Compound & Space group & Method & Heat of formation [eV atom⁻¹] \\
\hline
SrZnBi2 & I4/mmm & r2SCAN+rVV10 & -0.54 \\
PdTe3Se2 & P-3m1 & DFT (LDA) & -0.21 \\
NaCa3Be2Si2S2 & R-3m & DFT (r2SCAN) & -1.02 \\
TlCuTe & Pnma & DFT (r2SCAN) & -0.20 \\